{"formula": "the gas-phase ligand exchange RuHCl3 + BH3 → RuH2Cl2 + BH2Cl", "xc": "ωB97X-D3(BJ)", "remark": "a ground state's spin is unsure", "Ru-Cl distance (reacting bond in the first reactant) [Å]": 2.16, "Ru-Cl Mayer bond order (reacting bond in the first reactant)": 1.07, "Hirshfeld charge on the Ru in the first reactant [e]": 0.44}